SnS (tin monosulfide) [P6₃/mmc, #194], under 1.5 GPa | HSE06 hybrid DFT | DOS near E_F (about ±0.2 eV) 0.158 states/eV per atom | average Fermi velocity 7.510 10⁵ m/s
ScAgSeTe [R3m, #160] | DFT (PBEsol) | atomic volume 24.3 Å3/atom